Computed values

Crystal; Case; Theory; Remark; Thermodynamic charge-state transition energy (+4/+3) from the valence band top of GaN [eV]
Ga vacancy near the interface of Al2O3 on GaN(0001); 6.1 Å into the GaN from interface 1, the Ga face, (0001), of GaN against Al2O3, at a site bonded to 4 N; TASK; "one site in one model; one charge is only metastable; the defect moves or rebonds away from this site; the same calculation in HSE06 missed its lab check"; -0.67